First-principles data

Crystal, Space group, Functional, Result, expt.
Ca2Nb2O7, P-1, r²SCAN, theoretical density 3.92 g/cm³; signed distance to the hull of all other phases (positive above) 61 meV per atom; cohesive energy E_c 6.50 eV/atom, Ca2Nb2O7 (phase not stated): density 4.39 g/cm³
Ca3Rh2Bi3, "Cmcm, No. 63", r²SCAN, theoretical density 7.75 g/cm³; signed distance to the hull of all other phases (positive above) 35 meV per atom; cohesive energy E_c 3.71 eV/atom; N(E_F) 0.47 per eV per atom, -
AuAsSe, "Pca21, No. 29", r2SCAN+D4, theoretical density 8.23 g/cm³; signed distance to the hull of all other phases (positive above) 17 meV per atom, -
zinc-blende ZnS, F-43m, r²SCAN, theoretical density 4.13 g/cm³; signed distance to the hull of all other phases (positive above) -599 meV per atom; cohesive energy E_c 3.19 eV/atom, "density 4.079 g/cm³ (sphalerite), cohesive energy 3.17 eV per atom (β, 298 K)"
CuNi4S8, "F-43m, No. 216", r²SCAN, theoretical density 4.34 g/cm³; signed distance to the hull of all other phases (positive above) 52 meV per atom; cohesive energy E_c 3.93 eV/atom; N(E_F) 0.41 per eV per atom, -
NaCdSbS3, "C2/c, No. 15", r2SCAN+rVV10, theoretical density 4.30 g/cm³; signed distance to the hull of all other phases (positive above) 1 meV per atom; cohesive energy E_c 3.22 eV/atom, NaCdSbS3 (monoclinic): density 4.23 g/cm³ (X-ray density from unit cell)
cubic dysprosia, -, r2SCAN+rVV10, theoretical density 8.40 g/cm³; signed distance to the hull of all other phases (positive above) -600 meV per atom, density 8300 kg/m³
Sr5ZrTi4O15, "R-3m, No. 166", r2SCAN+rVV10, theoretical density 5.20 g/cm³; signed distance to the hull of all other phases (positive above) 16 meV per atom; cohesive energy E_c 6.66 eV/atom, -